TlAuBr4 [C2/c, No. 15], (10-1)-oriented surface / r2SCAN+rVV10 / surface energy: 0.19 J/m2